Computed values

Q: What does DFT-PBE give for fluorite-type AuGa2 (on the lattice of PtGa2)?
A: The density of states within about 0.2 eV of the Fermi level is 0.269 states/eV per atom and the mean Fermi velocity is 11.69 10⁵ m/s.

Q: What does DFT-r2SCAN give for AgGa (P-6m2) (remark: doubtful)?
A: The density of states within about 0.2 eV of the Fermi level is 0.238 states/eV per atom.